DFT results

Q: What does DFT-r2SCAN give for hexagonal KSn2 (P6_3/mmc, hexagonal) (r2SCAN structure)?
A: The areal ballistic conductance for transport normal to the (0001) plane is 0.376 ×10¹⁵ S/m², the areal ballistic conductance for transport normal to the (10-10) plane is 0.425 ×10¹⁵ S/m², the areal ballistic conductance for transport normal to the (11-20) plane is 0.446 ×10¹⁵ S/m² and the areal ballistic conductance for transport normal to the (10-11) plane is 0.447 ×10¹⁵ S/m².

Q: What does DFT-PBEsol give for Ti2AlC MAX phase (P6_3/mmc, hexagonal) (remark: not checked against measurements)?
A: The areal ballistic conductance for transport normal to the (0001) plane is 0.181 ×10¹⁵ S/m², the areal ballistic conductance for transport normal to the (10-10) plane is 0.541 ×10¹⁵ S/m², the areal ballistic conductance for transport normal to the (11-20) plane is 0.514 ×10¹⁵ S/m², the areal ballistic conductance for transport normal to the (10-11) plane is 0.536 ×10¹⁵ S/m² and the orientation-averaged ballistic conductance per unit area is 0.447 ×10¹⁵ S/m².

Task: estimate the DFT-r2SCAN result for AuTe2Cl (Cmcm) (r2SCAN structure, axes a < c < b) (remark: without dispersion, so weakly bound layers or chains may lie too far apart; its Fermi surface is small, so slight doping could change this greatly).
Answer: areal ballistic conductance for transport normal to the (111) plane 0.0454 ×10¹⁵ S/m²

Task: estimate the DFT-r2SCAN result for orthorhombic Lu3Ni2Ge3 (Cmcm, orthorhombic) (r2SCAN structure, axes a < b < c).
Answer: areal ballistic conductance for transport normal to the (001) plane 0.201 ×10¹⁵ S/m², areal ballistic conductance for transport normal to the (100) plane 0.319 ×10¹⁵ S/m², areal ballistic conductance for transport normal to the (010) plane 0.257 ×10¹⁵ S/m², areal ballistic conductance for transport normal to the (110) plane 0.309 ×10¹⁵ S/m², areal ballistic conductance for transport normal to the (101) plane 0.309 ×10¹⁵ S/m² and areal ballistic conductance for transport normal to the (011) plane 0.235 ×10¹⁵ S/m²

Task: estimate the DFT-r2SCAN result for tetragonal Y2MgCu2 (P4/mbm, tetragonal) (r2SCAN structure).
Answer: areal ballistic conductance for transport normal to the (001) plane 0.597 ×10¹⁵ S/m², areal ballistic conductance for transport normal to the (100) plane 0.613 ×10¹⁵ S/m², areal ballistic conductance for transport normal to the (110) plane 0.602 ×10¹⁵ S/m², areal ballistic conductance for transport normal to the (101) plane 0.649 ×10¹⁵ S/m² and areal ballistic conductance for transport normal to the (111) plane 0.656 ×10¹⁵ S/m²

Q: What does DFT-r2SCAN give for cubic NaPt3O4 (Pm-3n, cubic) (r2SCAN structure)?
A: The areal ballistic conductance for transport normal to the (001) plane is 0.251 ×10¹⁵ S/m², the areal ballistic conductance for transport normal to the (110) plane is 0.323 ×10¹⁵ S/m² and the areal ballistic conductance for transport normal to the (111) plane is 0.374 ×10¹⁵ S/m².

Task: estimate the DFT-r2SCAN result for enargite-type Cu3SbS4 (r2SCAN structure, axes c < b < a) (remark: its Fermi surface is small, so slight doping could change this greatly; it has a gap, or nearly one, in some functional, so may be no metal).
Answer: areal ballistic conductance for transport normal to the (001) plane 0.00432 ×10¹⁵ S/m², areal ballistic conductance for transport normal to the (100) plane 0.00624 ×10¹⁵ S/m², areal ballistic conductance for transport normal to the (010) plane 0.00478 ×10¹⁵ S/m², areal ballistic conductance for transport normal to the (110) plane 0.00546 ×10¹⁵ S/m², areal ballistic conductance for transport normal to the (101) plane 0.00507 ×10¹⁵ S/m² and areal ballistic conductance for transport normal to the (011) plane 0.00450 ×10¹⁵ S/m²

Q: What does DFT-PBEsol give for K3Au5Tl (Imma) (r2SCAN structure, axes a < c < b)?
A: The areal ballistic conductance for transport normal to the (111) plane is 0.206 ×10¹⁵ S/m².

Q: What does r2SCAN with spin–orbit coupling give for hexagonal SrNi3Ge2 (P6_3/mmc, hexagonal) (r2SCAN structure)?
A: The areal ballistic conductance for transport normal to the (0001) plane is 0.130 ×10¹⁵ S/m², the areal ballistic conductance for transport normal to the (10-10) plane is 0.715 ×10¹⁵ S/m², the areal ballistic conductance for transport normal to the (11-20) plane is 0.695 ×10¹⁵ S/m² and the areal ballistic conductance for transport normal to the (10-11) plane is 0.695 ×10¹⁵ S/m².

Q: What does r2SCAN with spin–orbit coupling give for LaPdCd2 (Cmcm) (r2SCAN structure, axes a < c < b)?
A: The areal ballistic conductance for transport normal to the (111) plane is 0.400 ×10¹⁵ S/m².

Q: What does r2SCAN with spin–orbit coupling give for MgCu4In (F-43m) (remark: not checked against measurements)?
A: The areal ballistic conductance for transport normal to the (001) plane is 0.840 ×10¹⁵ S/m², the areal ballistic conductance for transport normal to the (110) plane is 0.885 ×10¹⁵ S/m², the areal ballistic conductance for transport normal to the (111) plane is 0.846 ×10¹⁵ S/m² and the orientation-averaged ballistic conductance per unit area is 0.866 ×10¹⁵ S/m².

Task: estimate the DFT-PBEsol result for orthorhombic LaMgRh (Pnma, orthorhombic) (r2SCAN structure, axes b < a < c).
Answer: areal ballistic conductance for transport normal to the (001) plane 0.198 ×10¹⁵ S/m², areal ballistic conductance for transport normal to the (100) plane 0.259 ×10¹⁵ S/m², areal ballistic conductance for transport normal to the (010) plane 0.337 ×10¹⁵ S/m², areal ballistic conductance for transport normal to the (110) plane 0.321 ×10¹⁵ S/m², areal ballistic conductance for transport normal to the (101) plane 0.256 ×10¹⁵ S/m² and areal ballistic conductance for transport normal to the (011) plane 0.334 ×10¹⁵ S/m²